Calculations on Ba2YBiO6 [C2/m] with DFT-HSE06 yield a formation enthalpy of -2.47 eV/atom. Calculations on Fe3Al [Fm-3m] with r2SCAN+DMFT at 600 K with a fixed double counting, paramagnetic, from the conductivity under 0.5 eV yield an effective plasma frequency ωp from the DMFT optical spectral weight below 0.5 eV of 3.26 eV. Calculations on As1 Au1 S1 [Pca21] with an optimally tuned hybrid with spin-orbit coupling yield a calculated band gap of 0.79 eV. Calculations on Si4SeS3 [P-1] with r2SCAN+rVV10 yield a formation enthalpy of -0.07 eV/atom. With DFT-r2SCAN, we obtain for S4 Si1 Zn2 [I-42m] a calculated Eg (direct) of 3.73 eV. With r2SCAN+rVV10, we obtain for B2 C2 Mg1 [Pnnm] a G of 129 GPa and a Young's modulus of elasticity of 301 GPa. Calculations on Sc3SbS2 [C2/c] with isotropic Eliashberg theory in r2SCAN yield a superconducting critical temperature Tc from the isotropic Eliashberg equations of 1.8 K. With ensemble Monte Carlo (on r2SCAN's valleys corrected by HSE06), we obtain for Ba3 O4 Zn1 [P21/m] (bands: hse06, direction: fastest, kelvin: 300, field: 20, length: 50) an electron ⟨v⟩ over the first 50 nm travelled at F = 20 kV/cm of 0.15 10⁷ cm/s and a longitudinal electron mobility (∥ E, Monte Carlo) of 85 cm²/Vs.